| Crystal | Symmetry | Method | Remark | E_form [eV atom⁻¹] |
|---|---|---|---|---|
| orthorhombic gold silver antimonide (Au2Ag6Sb) | No. 71 | r2SCAN+SOC | doubtful: it includes the strain energy of another functional's geometry | 0.01 |